Relaxed structures from a DFT study of a Si vacancy near the interface of nitrided SiO2 on Si(110)

They can include metastable forms and reference structures, such as a clean host or a free molecule. Learned potentials proposed many of the starting structures, and made any amorphous part.

A periodic cell (H4N8O68Si154, charge -3, net moment 1 μB), relaxed in r2SCAN:
234
Lattice="10.8886 0 0 0 11.5491 0 -0.726 -0.4287 31.4864" pbc="T T T"
Si 1.293 7.769 0.577
Si 2.518 5.648 0.731
Si 7.712 1.77 0.906
Si 2.78 9.531 0.914
Si 7.934 5.51 0.972
Si 6.641 7.491 0.976
Si 1.215 11.349 1.024
Si 6.504 11.33 0.959
Si 2.319 1.891 1.112
Si 1.05 3.866 1.117
Si 7.936 9.45 1.066
Si 6.463 3.701 1.198
Si 10.748 7.612 2.642
Si 9.285 1.784 2.747
Si 3.78 5.719 2.8
Si 9.309 5.715 2.855
Si 5.265 7.536 2.904
Si 3.919 9.473 2.932
Si 9.319 9.491 2.943
Si 5.179 11.428 2.9
Si 10.692 11.414 2.922
Si 3.752 1.778 2.986
Si 5.069 3.747 3.025
Si 10.578 3.759 2.961
Si 7.928 1.816 4.724
Si 1.097 7.582 4.697
Si 1.109 3.74 4.834
Si 6.557 3.757 4.847
Si 2.467 5.676 4.788
Si 7.936 5.685 4.798
Si 2.471 9.491 4.798
Si 7.926 9.494 4.848
Si 6.582 11.44 4.791
Si 2.449 1.799 4.913
Si 6.557 7.572 4.862
Si 1.105 11.423 4.874
Si 9.262 1.833 6.694
Si 10.644 3.743 6.746
Si 9.272 5.663 6.737
Si 10.639 7.588 6.666
Si 3.845 9.5 6.722
Si 5.21 11.431 6.725
Si 3.864 1.82 6.784
Si 5.199 3.771 6.782
Si 3.77 5.66 6.807
Si 5.177 7.555 6.774
Si 9.255 9.491 6.779
Si 10.607 11.429 6.773
Si 1.151 -0.11 8.648
Si 7.88 1.856 8.634
Si 1.153 3.776 8.63
Si 1.147 7.544 8.579
Si 2.485 9.495 8.643
Si 6.582 -0.114 8.651
Si 2.497 1.831 8.697
Si 7.897 5.665 8.671
Si 7.874 9.464 8.697
Si 6.471 3.784 8.759
Si 6.462 7.54 8.761
Si 2.545 5.663 8.875
Si 9.325 1.819 10.507
Si -0.182 3.724 10.55
Si 9.342 5.659 10.543
Si -0.18 7.59 10.531
Si 3.895 9.494 10.548
Si -0.219 -0.116 10.552
Si 5.217 -0.113 10.568
Si 3.903 1.839 10.597
Si 9.326 9.499 10.561
Si 5.013 3.922 10.664
Si 5.013 7.419 10.671
Si 3.231 5.688 11.495
Si 1.374 3.915 12.311
Si 1.385 7.419 12.305
Si 7.963 1.813 12.416
Si 6.6 3.726 12.392
Si 7.948 5.676 12.447
Si 6.595 7.614 12.409
Si 2.501 9.5 12.431
Si 1.179 -0.107 12.458
Si 6.621 -0.11 12.482
Si 2.496 1.832 12.478
Si 7.978 9.509 12.485
Si 3.934 5.678 13.991
Si -0.146 3.753 14.153
Si -0.084 7.558 14.236
Si -0.2 -0.111 14.348
Si 9.361 1.825 14.305
Si 5.25 3.751 14.296
Si 9.381 5.667 14.328
Si 5.283 7.584 14.341
Si 3.94 9.53 14.318
Si 5.301 -0.113 14.449
Si 3.912 1.805 14.395
Si 9.406 9.482 14.366
Si 2.597 5.637 15.958
Si 1.17 3.772 16.066
Si 1.323 7.593 16.136
Si 8.003 1.81 16.242
Si 6.628 3.702 16.165
Si 7.965 5.652 16.244
Si 6.724 7.64 16.205
Si 2.57 9.572 16.214
Si 1.116 -0.121 16.298
Si 2.45 1.83 16.268
Si 6.669 -0.155 16.431
Si 8.13 9.512 16.37
Si 3.961 5.653 17.859
Si 5.262 3.73 18.037
Si -0.109 3.796 17.996
Si 9.466 5.712 18.026
Si 5.248 7.581 17.966
Si 9.377 1.893 18.138
Si 0.05 7.503 18.074
Si 3.776 1.793 18.195
Si 3.819 9.404 18.192
Si -0.221 -0.058 18.275
Si 5.13 -0.088 18.305
Si 9.527 9.384 18.323
O 0.966 3.982 19.266
O 6.343 4.019 19.299
H 8.536 1.99 19.37
O 3.234 5.827 19.357
O 2.789 8.945 19.436
O 5.92 7.5 19.477
O 0.731 0.233 19.603
O 9.095 5.939 19.661
N 0.685 7.104 19.726
O 8.667 9.029 19.714
O 5.653 0.404 19.868
N 3.18 1.424 19.882
Si 1.875 8.093 20.485
Si 1.679 1.056 20.603
Si 10.314 6.35 20.68
Si 4.632 1.291 20.808
Si 1.065 3.921 20.878
Si 6.004 4.048 20.88
Si 3.462 5.694 20.951
Si 5.929 7.142 21.036
O 4.981 2.84 21.133
Si 8.569 8.454 21.224
O 0.918 2.353 21.262
N 5.198 5.555 21.306
O 2.525 4.444 21.402
O 1.121 9.24 21.374
O 7.448 7.317 21.491
N -0.204 4.893 21.569
N 2.852 7.175 21.641
O 7.342 3.589 21.703
O 9.858 7.568 21.672
O 2.004 0.127 21.887
O 5.188 8.29 21.926
O 8.305 9.757 22.138
O 4.67 0.656 22.3
O 8.243 0.912 22.297
Si 1.728 10.225 22.49
Si 7.812 2.435 22.761
Si 3.813 8.118 22.753
O 3.098 9.543 23.031
Si 10.014 4.515 23.116
Si 8.05 11.022 23.081
O 9.19 3.103 23.334
O 8.978 5.661 23.617
Si 5.52 0.754 23.668
O 6.494 2.1 23.721
O 0.703 10.407 23.704
O 6.548 11.04 23.708
O 0.461 4.484 24.057
O 4.198 7.55 24.238
O 9.07 10.863 24.321
O 6.721 6.818 24.508
O 4.434 0.665 24.887
Si 8.144 6.145 24.919
Si -0.336 10.613 24.889
Si 5.302 6.97 25.274
Si 0.893 5.177 25.44
O 0.765 6.814 25.421
O 0.03 0.392 25.749
O 4.786 5.52 25.72
O 9.017 7.286 25.662
H 7.873 5.009 25.81
O -0.24 9.298 25.841
O 2.359 4.625 25.858
Si -0.403 7.717 26.157
Si 4.131 -0.073 26.299
O 4.957 10.11 26.308
O -0.273 4.74 26.481
Si 3.794 4.682 26.647
O 5.535 7.733 26.701
O 2.6 11.057 26.705
O 4.613 3.293 26.861
Si -0.46 0.782 27.241
O 8.945 0.133 27.39
Si 5.595 9.167 27.443
O 4.706 0.818 27.508
O -0.483 2.365 27.49
O 7.117 9.666 27.673
O -0.322 7.463 27.753
Si -0.228 3.915 27.857
Si 4.815 2.294 28.129
O 3.532 5.317 28.116
Si 1.881 10.72 28.143
O 0.599 0.137 28.29
O 1.458 9.179 28.392
Si 8.177 10.656 28.382
O 1.228 4.146 28.494
O 9.556 4.518 28.87
O 4.767 9.194 28.863
O 6.176 2.285 28.999
Si 0.65 7.878 28.98
O 9.318 9.73 29.043
O 3.602 2.689 29.1
Si 2.273 5.204 29.151
O 1.712 6.702 29.235
O 2.947 11.037 29.332
O 7.409 -0.003 29.483
O 8.574 2.376 29.814
Si 7.221 1.523 30.023
Si 3.965 9.983 30.065
Si 9.098 3.835 30.271
N -0.143 8.022 30.51
H 2.676 0.967 30.55
Si 9.639 9.341 30.582
Si 3.395 3.096 30.66
N 2.605 4.641 30.727
O 8.03 4.784 31.023
O 3.065 9.051 31.043
O 4.957 10.853 30.986
N 2.586 1.725 31.217
O -0.512 3.538 31.18
H 5.044 7.106 31.249
O 4.846 3.347 31.301
O 8.237 8.944 31.255
O -0.592 10.661 31.262

A periodic cell (H4N8O68Si154, charge -2), relaxed in r2SCAN:
234
Lattice="10.8886 0 0 0 11.5491 0 -0.726 -0.4287 31.4864" pbc="T T T"
Si 1.284 7.772 0.571
Si 2.501 5.646 0.736
Si 7.702 1.768 0.907
Si 2.768 9.535 0.912
Si 7.916 5.509 0.969
Si 6.621 7.489 0.979
Si 1.198 11.348 1.024
Si 6.493 11.33 0.957
Si 2.3 1.89 1.108
Si 1.033 3.866 1.115
Si 7.92 9.446 1.064
Si 6.451 3.697 1.203
Si 10.736 7.612 2.636
Si 9.27 1.785 2.748
Si 3.77 5.714 2.816
Si 9.295 5.715 2.853
Si 5.248 7.538 2.91
Si 3.903 9.477 2.934
Si 9.306 9.489 2.942
Si 5.165 11.429 2.898
Si 10.676 11.415 2.922
Si 3.733 1.776 2.984
Si 5.054 3.742 3.03
Si 10.561 3.759 2.959
Si 7.914 1.818 4.724
Si 1.079 7.585 4.691
Si 1.091 3.737 4.831
Si 6.543 3.757 4.849
Si 2.444 5.677 4.801
Si 7.921 5.685 4.794
Si 2.453 9.493 4.799
Si 7.911 9.494 4.845
Si 6.57 11.44 4.786
Si 2.431 1.797 4.913
Si 6.545 7.572 4.862
Si 1.079 11.424 4.878
Si 9.236 1.841 6.701
Si 10.624 3.744 6.738
Si 9.254 5.664 6.734
Si 10.618 7.591 6.654
Si 3.835 9.503 6.716
Si 5.202 11.431 6.719
Si 3.853 1.818 6.779
Si 5.182 3.771 6.784
Si 3.764 5.664 6.823
Si 5.166 7.559 6.775
Si 9.232 9.488 6.782
Si 10.582 11.432 6.783
Si 1.141 -0.109 8.644
Si 6.575 -0.113 8.644
Si 7.855 1.865 8.645
Si 1.131 3.763 8.619
Si 1.124 7.559 8.563
Si 2.481 9.498 8.636
Si 2.491 1.828 8.691
Si 7.886 5.669 8.675
Si 7.857 9.46 8.706
Si 6.439 3.806 8.769
Si 6.438 7.531 8.765
Si 2.49 5.666 8.878
Si -0.222 -0.115 10.547
Si 9.314 1.814 10.502
Si -0.195 3.717 10.535
Si 9.338 5.659 10.541
Si -0.191 7.597 10.514
Si 3.892 9.514 10.541
Si 5.232 -0.11 10.567
Si 3.893 1.82 10.597
Si 9.319 9.506 10.559
Si 5.001 3.897 10.714
Si 5.007 7.446 10.708
Si 3.248 5.69 11.496
Si 1.392 3.88 12.27
Si 1.409 7.447 12.254
Si 7.973 1.806 12.417
Si 6.616 3.722 12.411
Si 7.958 5.677 12.448
Si 6.611 7.619 12.424
Si 2.519 9.519 12.431
Si 1.17 -0.11 12.456
Si 6.628 -0.111 12.487
Si 2.51 1.808 12.483
Si 7.989 9.514 12.486
Si 3.978 5.675 13.986
Si -0.111 3.766 14.145
Si -0.044 7.537 14.223
Si 9.385 1.831 14.292
Si 5.27 3.74 14.311
Si 9.399 5.665 14.322
Si 3.952 9.533 14.322
Si -0.188 -0.113 14.352
Si 3.922 1.801 14.403
Si 5.304 7.594 14.353
Si 9.433 9.472 14.351
Si 5.316 -0.113 14.453
Si 2.617 5.635 15.947
Si 1.192 3.772 16.065
Si 1.347 7.59 16.134
Si 8.032 1.815 16.236
Si 6.652 3.701 16.174
Si 7.988 5.651 16.242
Si 6.746 7.637 16.211
Si 2.584 9.574 16.215
Si 1.126 -0.122 16.301
Si 2.465 1.826 16.275
Si 6.7 -0.157 16.422
Si 8.159 9.502 16.361
Si 3.989 5.651 17.854
Si 5.284 3.726 18.043
Si -0.092 3.797 17.997
Si 9.487 5.714 18.025
Si 5.268 7.584 17.971
Si 9.396 1.894 18.138
Si 0.071 7.502 18.075
Si 3.794 1.79 18.199
Si 3.837 9.405 18.191
Si -0.207 -0.059 18.28
Si 5.157 -0.087 18.305
Si 9.547 9.381 18.325
O 0.983 3.985 19.26
O 6.364 4.019 19.3
O 3.25 5.825 19.341
H 8.542 1.997 19.359
O 2.801 8.949 19.426
O 5.933 7.505 19.479
O 0.75 0.232 19.598
O 9.114 5.941 19.654
N 0.704 7.107 19.721
O 8.681 9.021 19.705
O 5.674 0.406 19.863
N 3.199 1.414 19.877
Si 1.891 8.099 20.484
Si 1.697 1.054 20.604
Si 10.331 6.352 20.681
Si 4.651 1.289 20.81
Si 1.079 3.923 20.876
Si 6.019 4.048 20.882
Si 3.476 5.697 20.941
Si 5.945 7.142 21.039
O 4.991 2.841 21.121
Si 8.582 8.455 21.222
O 0.935 2.353 21.251
N 5.211 5.555 21.297
O 2.54 4.447 21.39
O 1.137 9.246 21.369
O 7.466 7.312 21.485
N -0.191 4.893 21.565
N 2.871 7.179 21.629
O 7.353 3.587 21.705
O 9.875 7.574 21.665
O 2.019 0.128 21.887
O 5.205 8.29 21.928
O 8.311 9.762 22.124
O 4.687 0.654 22.299
O 8.254 0.912 22.297
Si 1.741 10.227 22.494
Si 7.824 2.433 22.767
Si 3.829 8.118 22.754
O 3.112 9.542 23.026
Si 10.024 4.518 23.118
Si 8.059 11.021 23.079
O 9.204 3.104 23.332
O 8.985 5.664 23.61
Si 5.531 0.753 23.673
O 6.505 2.1 23.722
O 0.718 10.409 23.707
O 6.558 11.039 23.709
O 0.471 4.491 24.055
O 4.206 7.546 24.236
O 9.081 10.851 24.314
O 6.725 6.812 24.51
O 4.44 0.664 24.887
Si 8.152 6.143 24.918
Si -0.327 10.612 24.891
Si 5.307 6.967 25.278
Si 0.897 5.178 25.444
O 0.773 6.814 25.427
O 4.784 5.521 25.727
O 9.025 7.287 25.657
O 0.026 0.395 25.751
H 7.887 5.005 25.806
O -0.229 9.298 25.844
O 2.359 4.621 25.868
Si -0.397 7.717 26.158
Si 4.127 -0.071 26.3
O 4.947 10.108 26.31
O -0.273 4.739 26.48
Si 3.792 4.684 26.656
O 5.537 7.734 26.703
O 2.594 11.061 26.705
O 4.613 3.296 26.872
Si -0.466 0.785 27.242
O 8.939 0.137 27.394
Si 5.589 9.167 27.444
O 4.699 0.819 27.512
O -0.488 2.367 27.497
O 7.109 9.671 27.675
O -0.321 7.46 27.755
Si -0.236 3.919 27.858
Si 4.807 2.293 28.134
O 3.527 5.318 28.127
Si 1.875 10.724 28.141
O 0.592 0.137 28.292
O 1.454 9.182 28.398
Si 8.17 10.658 28.381
O 1.215 4.156 28.508
O 9.542 4.522 28.867
O 4.76 9.195 28.866
O 6.163 2.283 29.013
Si 0.647 7.88 28.981
O 9.308 9.727 29.045
O 3.592 2.689 29.105
Si 2.267 5.209 29.159
O 1.712 6.71 29.254
O 2.939 11.041 29.334
O 7.407 -0.004 29.491
O 8.565 2.379 29.823
Si 7.216 1.521 30.024
Si 3.957 9.986 30.062
Si 9.083 3.842 30.267
H 2.658 0.966 30.548
N -0.152 8.023 30.512
Si 9.624 9.336 30.581
Si 3.381 3.093 30.663
N 2.596 4.642 30.74
O 8.014 4.789 31.024
O 3.059 9.058 31.05
O 4.947 10.858 30.987
N 2.57 1.723 31.219
O -0.528 3.553 31.184
O 4.829 3.341 31.313
H 5.016 7.103 31.258
O 8.225 8.932 31.259
O -0.615 10.657 31.273

A periodic cell (H4N8O68Si154, charge -2), relaxed in r2SCAN:
234
Lattice="10.8886 0 0 0 11.5491 0 -0.726 -0.4287 31.4864" pbc="T T T"
Si 1.375 7.775 0.594
Si 2.587 5.648 0.744
Si 7.793 1.773 0.894
Si 2.873 9.529 0.918
Si 8.034 5.51 0.987
Si 6.739 7.487 0.955
Si 6.587 11.331 0.966
Si 1.322 11.355 1.013
Si 2.442 1.889 1.122
Si 1.147 3.847 1.141
Si 8.02 9.452 1.081
Si 6.555 3.71 1.187
Si 9.387 1.782 2.731
Si -0.037 7.603 2.677
Si 3.868 5.71 2.829
Si 9.416 5.709 2.864
Si 5.364 7.524 2.876
Si 4.024 9.467 2.933
Si 9.427 9.488 2.945
Si 5.296 11.418 2.928
Si 10.793 11.415 2.901
Si 3.865 1.769 3.001
Si 5.166 3.744 3.007
Si 10.682 3.754 2.995
Si 8.059 1.822 4.72
Si 1.212 7.56 4.743
Si 6.676 3.745 4.803
Si 8.055 5.679 4.803
Si 6.674 7.569 4.816
Si 2.56 9.482 4.786
Si 1.206 11.419 4.848
Si 6.717 11.429 4.819
Si 2.537 1.799 4.907
Si 1.217 3.751 4.875
Si 2.599 5.67 4.867
Si 8.066 9.465 4.861
Si 9.418 1.856 6.691
Si 5.288 3.769 6.694
Si 9.406 5.653 6.747
Si 5.267 7.553 6.686
Si 3.914 9.49 6.711
Si 5.269 11.426 6.703
Si 10.694 11.419 6.729
Si 3.933 1.826 6.777
Si -0.042 7.518 6.784
Si 9.421 9.444 6.793
Si -0.048 3.785 6.853
Si 3.893 5.659 6.926
Si 1.164 -0.115 8.625
Si 7.966 1.811 8.567
Si 6.599 3.729 8.617
Si 7.957 5.665 8.617
Si 6.587 7.591 8.618
Si 2.507 9.508 8.615
Si 7.965 9.493 8.639
Si 6.619 11.428 8.625
Si 2.507 1.808 8.666
Si 1.389 3.879 8.789
Si 1.398 7.436 8.767
Si 3.148 5.655 9.576
Si 4.982 3.885 10.324
Si 4.993 7.436 10.344
Si -0.229 -0.119 10.527
Si 5.227 -0.12 10.549
Si 3.89 1.81 10.547
Si 9.302 1.804 10.492
Si -0.214 3.708 10.498
Si 9.327 5.656 10.528
Si -0.211 7.599 10.504
Si 3.887 9.507 10.501
Si 9.304 9.507 10.555
Si 2.452 5.662 12.088
Si 7.847 1.854 12.343
Si 6.437 3.791 12.251
Si 6.445 7.557 12.267
Si 1.133 -0.114 12.437
Si 1.11 3.746 12.417
Si 7.864 5.675 12.388
Si 1.109 7.57 12.439
Si 2.481 9.502 12.405
Si 7.867 9.472 12.429
Si 6.57 -0.11 12.47
Si 2.485 1.811 12.455
Si 3.812 5.667 14.083
Si 5.151 3.74 14.216
Si 5.185 7.589 14.25
Si -0.304 -0.107 14.304
Si 9.197 1.81 14.282
Si 10.552 3.729 14.256
Si 9.227 5.671 14.333
Si -0.279 7.595 14.349
Si 3.858 9.537 14.314
Si 5.234 -0.116 14.433
Si 3.832 1.791 14.396
Si 9.245 9.508 14.364
Si 2.455 5.634 16.017
Si 6.507 3.715 16.121
Si 1.055 3.753 16.103
Si 6.606 7.632 16.147
Si 7.875 1.809 16.237
Si 1.21 7.606 16.173
Si 2.474 9.575 16.206
Si 1.002 -0.121 16.272
Si 2.354 1.821 16.262
Si 7.849 5.653 16.26
Si 6.554 -0.157 16.439
Si 8.004 9.517 16.377
Si 3.864 5.65 17.875
Si 5.155 7.576 17.936
Si 5.158 3.722 18.017
Si -0.219 3.792 18.028
Si 9.364 5.714 18.045
Si 9.259 1.893 18.134
Si -0.052 7.507 18.105
Si 3.675 1.788 18.197
Si 3.724 9.396 18.191
Si -0.322 -0.051 18.263
Si 5.025 -0.092 18.307
Si 9.425 9.388 18.331
O 0.871 3.982 19.277
O 6.267 4.006 19.254
H 8.408 1.965 19.359
O 3.142 5.837 19.361
O 5.896 7.474 19.411
O 2.699 8.925 19.425
O 0.643 0.255 19.574
O 9.011 5.929 19.68
N 0.598 7.097 19.733
O 8.583 9.051 19.729
O 5.56 0.4 19.855
N 3.095 1.43 19.879
Si 1.798 8.077 20.493
Si 1.592 1.057 20.598
Si 10.233 6.346 20.701
Si 4.553 1.296 20.807
Si 5.95 4.044 20.846
Si 0.995 3.921 20.891
Si 3.395 5.689 20.955
Si 5.868 7.146 20.984
O 4.916 2.846 21.1
Si 8.5 8.471 21.242
O 0.837 2.351 21.263
N 5.141 5.557 21.263
O 2.467 4.429 21.393
O 1.048 9.233 21.366
O 7.372 7.337 21.478
N -0.26 4.901 21.585
N 2.78 7.165 21.645
O 7.293 3.582 21.657
O 9.783 7.573 21.677
O 5.099 8.308 21.828
O 1.924 0.117 21.865
O 8.268 9.771 22.162
O 4.606 0.668 22.298
O 8.217 0.928 22.3
Si 1.661 10.218 22.482
Si 7.767 2.451 22.746
Si 3.767 8.128 22.726
O 3.044 9.547 23.001
Si 9.98 4.528 23.146
Si 8.021 11.045 23.1
O 9.13 3.131 23.335
O 8.964 5.688 23.641
Si 5.474 0.772 23.659
O 6.44 2.124 23.689
O 0.643 10.389 23.695
O 6.508 11.065 23.698
O 0.435 4.482 24.07
O 4.207 7.584 24.2
O 9.035 10.887 24.345
O 6.726 6.862 24.5
O 4.404 0.681 24.885
Si 8.127 6.164 24.945
Si -0.367 10.613 24.904
Si 5.3 7.004 25.254
Si 0.899 5.182 25.446
O 0.754 6.818 25.419
O 0.052 0.385 25.749
O 4.784 5.55 25.681
O 9.009 7.276 25.714
O 2.375 4.639 25.843
H 7.828 5.02 25.815
O -0.265 9.298 25.853
Si -0.403 7.716 26.18
Si 4.155 -0.061 26.307
O 5.046 10.163 26.309
O -0.239 4.74 26.512
Si 3.816 4.703 26.628
O 5.526 7.762 26.682
O 2.644 11.018 26.719
O 4.655 3.325 26.844
Si -0.414 0.776 27.25
O 8.991 0.128 27.4
Si 5.648 9.186 27.436
O 4.708 0.852 27.506
O -0.427 2.357 27.5
O 7.185 9.635 27.677
O -0.29 7.465 27.773
Si -0.159 3.902 27.878
Si 4.866 2.326 28.112
O 3.573 5.342 28.099
Si 1.928 10.707 28.162
O 0.649 0.128 28.293
O 1.506 9.167 28.41
Si 8.229 10.643 28.387
O 1.308 4.12 28.498
O 9.656 4.511 28.917
O 4.826 9.218 28.858
O 6.238 2.287 28.968
Si 0.695 7.868 28.995
O 3.676 2.736 29.103
O 9.381 9.735 29.057
Si 2.334 5.198 29.154
O 1.742 6.682 29.247
O 2.992 11.033 29.354
O 7.445 -0.011 29.475
O 8.632 2.368 29.803
Si 7.275 1.522 30
Si 4.03 9.987 30.072
Si 9.181 3.806 30.297
N -0.077 8.025 30.535
H 2.795 0.987 30.559
Si 9.72 9.357 30.594
Si 3.493 3.123 30.667
N 2.68 4.654 30.74
O 8.131 4.774 31.048
O 3.149 9.032 31.046
O 5.018 10.851 31.006
N 2.716 1.738 31.237
O -0.45 3.461 31.224
H 5.165 7.098 31.212
O 4.954 3.392 31.281
O 8.322 8.974 31.276
O -0.488 10.677 31.254

A periodic cell (H4N8O68Si154, charge -1, net moment 1 μB), relaxed in r2SCAN:
234
Lattice="10.8886 0 0 0 11.5491 0 -0.726 -0.4287 31.4864" pbc="T T T"
Si 1.315 7.806 0.556
Si 2.534 5.678 0.699
Si 7.73 1.803 0.898
Si 6.657 7.533 0.941
Si 2.796 9.571 0.905
Si 6.518 11.369 0.943
Si 7.949 5.548 0.954
Si 7.949 9.491 1.042
Si 1.233 11.386 1.009
Si 2.339 1.925 1.103
Si 1.069 3.899 1.105
Si 6.489 3.734 1.195
Si 10.759 7.664 2.614
Si 9.297 1.825 2.74
Si 3.821 5.754 2.74
Si 9.334 5.757 2.833
Si 10.589 3.794 2.945
Si 5.284 7.591 2.866
Si 3.932 9.528 2.927
Si 9.342 9.546 2.914
Si 5.205 11.473 2.897
Si 10.713 11.468 2.908
Si 3.775 1.822 2.983
Si 5.096 3.784 3.027
Si 7.954 1.866 4.729
Si 2.454 5.726 4.666
Si 1.109 7.643 4.662
Si 6.612 -0.061 4.787
Si 1.12 3.772 4.813
Si 6.59 3.801 4.849
Si 7.966 5.727 4.772
Si 6.609 7.632 4.799
Si 2.473 9.557 4.786
Si 7.973 9.553 4.824
Si 1.108 -0.045 4.871
Si 2.482 1.852 4.915
Si 3.841 5.715 6.575
Si 10.667 7.623 6.645
Si 5.242 -0.061 6.72
Si 10.664 3.775 6.74
Si 9.299 5.696 6.714
Si 5.222 7.633 6.686
Si 3.87 9.561 6.689
Si 9.332 9.574 6.744
Si 10.629 -0.015 6.792
Si 3.892 1.875 6.793
Si 9.204 1.921 6.757
Si 5.231 3.826 6.788
Si 2.554 5.673 8.538
Si 1.196 3.742 8.618
Si 7.91 5.717 8.634
Si 1.173 7.599 8.565
Si 6.622 7.683 8.59
Si 2.508 9.54 8.606
Si 7.97 9.596 8.646
Si 1.193 -0.045 8.657
Si 6.581 -0.037 8.671
Si 7.759 2.01 8.723
Si 2.621 1.859 8.773
Si 6.261 4.032 8.927
Si 4.195 5.452 10.225
Si -0.206 -0.106 10.539
Si 9.3 1.823 10.514
Si -0.192 3.73 10.509
Si 9.319 5.652 10.53
Si -0.182 7.562 10.501
Si 5.248 7.553 10.472
Si 3.884 9.488 10.515
Si 5.214 -0.116 10.593
Si 9.351 9.504 10.555
Si 4.076 1.947 10.688
Si 6.462 3.571 12.192
Si 2.723 5.505 12.223
Si 7.944 1.764 12.431
Si 1.223 3.668 12.39
Si 7.88 5.52 12.399
Si 1.273 7.461 12.358
Si 6.619 7.517 12.388
Si 2.533 9.454 12.429
Si 1.17 -0.163 12.452
Si 2.568 1.723 12.473
Si 7.983 9.438 12.475
Si 6.629 11.367 12.487
Si 5.271 3.628 14.228
Si 3.964 5.575 14.228
Si 9.315 1.73 14.334
Si -0.23 3.67 14.251
Si 9.302 5.584 14.317
Si -0.15 7.475 14.298
Si 5.276 7.542 14.311
Si 3.931 9.48 14.336
Si -0.202 -0.18 14.353
Si 3.896 1.724 14.432
Si 9.382 9.427 14.375
Si 5.311 -0.177 14.459
Si 6.606 3.634 16.148
Si 1.135 3.682 16.122
Si 2.535 5.559 16.087
Si 1.292 7.533 16.171
Si 6.699 7.569 16.196
Si 2.556 9.502 16.23
Si 1.096 -0.194 16.311
Si 7.977 1.742 16.279
Si 2.434 1.753 16.296
Si 7.938 5.582 16.259
Si 8.111 9.44 16.384
Si 6.653 11.321 16.453
Si 3.949 5.59 17.923
Si 5.252 3.668 18.044
Si 5.237 7.519 17.979
Si -0.145 3.733 18.05
Si 9.442 5.658 18.051
Si 0.026 7.45 18.112
Si 3.765 1.736 18.215
Si 9.345 1.828 18.18
Si 3.805 9.337 18.216
Si 5.113 -0.151 18.327
Si -0.24 -0.116 18.292
Si 9.505 9.327 18.352
O 0.953 3.942 19.285
O 6.349 3.972 19.283
H 8.494 1.898 19.403
O 3.216 5.778 19.396
O 2.768 8.876 19.439
O 5.955 7.43 19.46
O 0.731 0.188 19.593
O 9.073 5.895 19.676
N 0.669 7.052 19.742
O 8.644 8.987 19.732
O 5.638 0.348 19.872
N 3.174 1.378 19.885
Si 1.861 8.037 20.513
Si 1.671 1.011 20.609
Si 10.293 6.303 20.706
Si 4.627 1.248 20.821
Si 1.053 3.877 20.905
Si 6.014 4.005 20.874
Si 3.454 5.643 20.994
Si 5.927 7.099 21.033
O 4.981 2.801 21.105
O 0.902 2.303 21.259
N 5.199 5.51 21.302
Si 8.555 8.423 21.255
O 2.517 4.388 21.427
O 1.11 9.198 21.38
O 7.436 7.284 21.509
N -0.219 4.849 21.581
O 7.353 3.545 21.686
N 2.837 7.125 21.667
O 9.847 7.533 21.682
O 2.007 0.08 21.877
O 5.159 8.259 21.878
O 8.3 9.732 22.153
O 4.668 0.627 22.31
O 8.25 0.883 22.307
Si 1.718 10.187 22.499
Si 7.819 2.406 22.769
Si 3.813 8.09 22.759
O 3.091 9.509 23.028
Si 10.011 4.489 23.145
Si 8.05 10.999 23.102
O 9.189 3.079 23.35
O 8.978 5.638 23.632
Si 5.521 0.739 23.681
O 6.492 2.085 23.715
O 0.69 10.393 23.7
O 6.545 11.023 23.719
O 0.473 4.475 24.058
O 4.226 7.544 24.235
O 9.066 10.836 24.34
O 6.744 6.83 24.517
O 4.434 0.671 24.894
Si 8.16 6.148 24.938
Si -0.332 10.609 24.901
Si 5.326 6.974 25.285
Si 0.914 5.183 25.434
O 0.791 6.82 25.411
O 0.033 0.4 25.742
O 4.811 5.522 25.72
O 9.046 7.295 25.653
O 2.379 4.628 25.849
H 7.885 5.026 25.844
O -0.211 9.304 25.86
Si -0.376 7.72 26.155
Si 4.137 -0.064 26.309
O 4.957 10.115 26.31
O -0.257 4.758 26.474
Si 3.812 4.686 26.639
O 5.546 7.742 26.71
O 2.604 11.079 26.711
O 4.628 3.297 26.858
Si -0.455 0.8 27.233
O 8.947 0.159 27.385
Si 5.605 9.18 27.445
O 4.724 0.822 27.518
O -0.473 2.383 27.483
O 7.124 9.685 27.677
Si -0.216 3.932 27.848
O -0.296 7.46 27.752
Si 4.835 2.303 28.125
O 3.546 5.33 28.106
Si 1.883 10.743 28.143
O 0.598 0.153 28.289
O 1.473 9.199 28.397
Si 8.189 10.675 28.374
O 1.238 4.164 28.494
O 9.569 4.542 28.86
O 4.779 9.22 28.869
O 6.194 2.3 29.003
Si 0.671 7.894 28.972
O 9.338 9.751 29.03
O 3.627 2.708 29.102
Si 2.288 5.223 29.136
O 1.734 6.723 29.25
O 2.945 11.063 29.34
O 7.436 0.011 29.495
O 8.597 2.399 29.822
Si 7.247 1.541 30.011
Si 3.977 10.017 30.058
Si 9.111 3.866 30.258
H 2.696 0.994 30.549
N -0.123 8.051 30.506
Si 9.658 9.37 30.566
Si 3.419 3.121 30.654
N 2.622 4.662 30.718
O 8.043 4.818 31.013
O 4.963 10.898 30.983
O 3.093 9.084 31.055
N 2.621 1.748 31.224
O -0.504 3.582 31.184
H 5.068 7.145 31.21
O 8.258 8.972 31.246
O 4.86 3.388 31.313
O -0.581 10.69 31.262
